Calculated properties

Compound, System, Functional, Remark, "Defect-induced O 1s BE shift without final-state effects (one atom 2.0 Å from the defect center, lower signed value of the 2 site types there) [eV]", "Initial-state O 1s core-electron binding energy shift (ΔCEBE) induced by the defect on one atom lying 2.0 Å from its centre, the higher in value of 2 classes at that radius [eV]", "Defect-induced O 1s BE shift without final-state effects (one atom 2.1 Å from the defect center, lower signed value of the 2 site types there) [eV]", "Initial-state O 1s core-electron binding energy shift (ΔCEBE) induced by the defect on one atom lying 2.1 Å from its centre, the higher in value of 2 classes at that radius [eV]", Defect-induced initial-state O 1s core-level shift for one atom 2.2 Å from the defect center [eV], Defect-induced initial-state O 1s core-level shift for one atom 2.3 Å from the defect center [eV]
monoclinic HfO2(010) between Mo(110) electrodes with 5.6 more O per nm², "Mg on Hf's site (3.2 Å into the monoclinic HfO2(010) from the electrode's outer plane; nearest its centre are Mg at 0.0 Å, O at 2.0 Å and O at 2.0 Å) in a stack", PBEsol on r²SCAN geometries, atoms' shifts narrowly missed their lab check; one small model of the interface, -0.42, -0.32, -0.60, -0.47, -0.22, -0.69